Computed values

orthorhombic lanthanum lutetium oxide (LaLuO$_3$) (Pnma) by PBEsol -> volume 14.4 Å³ per atom
hexagonal NiAg (P-6m2) by PBEsol -> volume 13.6 Å³ per atom
trigonal NaLi$_5$ (P-3m1) by PET-MAD-S 1.6 (machine-learned potential) -> volume 24.0 Å³ per atom
trigonal ordered In$_{0.5}$Ga$_{0.5}$As (P3m1) by PET-OMAD-S+D3(BJ) (machine-learned potential) -> volume 24.7 Å³ per atom
TaW (Pm-3m) by MACE-MPA-0 (machine-learned potential) -> volume 17.1 Å³ per atom
triclinic SiGe$_3$N$_4$O$_2$ (P1) by MACE-MPA-0 (machine-learned potential) -> volume 13.7 Å³ per atom
tetragonal Nb$_2$TaCN$_2$ (I4mm) by MACE-MPA-0 (machine-learned potential) -> volume 11.1 Å³ per atom
monoclinic MgZn$_2$O$_3$ (Cm) by PBE -> volume 12.3 Å³ per atom